| compound | symmetry | system | functional | remark | transition level above valence band (+2/+1) [eV] | transition level above valence band (-2/-3) [eV] |
|---|---|---|---|---|---|---|
| wurtzite BeO | P63mc | Ge on Be's site | G0W0 from r2SCAN + r2SCAN relaxation energies | an unsure finite-size correction; a charge may not be stable; the host's gap may be too narrow; not converged with the cell's size; not checked against measurements | 5.94 | 9.34 |